First-principles data

| Formula | Space group | Case | Theory | Remark | Result |
|---|---|---|---|---|---|
| YbLa2O4I | P4/mmm, No. 123 | +3% (001) biaxial strain, out-of-plane dimension fixed | DFT-PBEsol | 4f levels left out | total energy per atom referenced to zero strain 20.92 meV per atom; ⟨σ_∥⟩ (tension positive) 5.845 GPa |
| SiC | P3m1 | - | mBJ | - | median photon energy of the optical transitions 8.425 eV |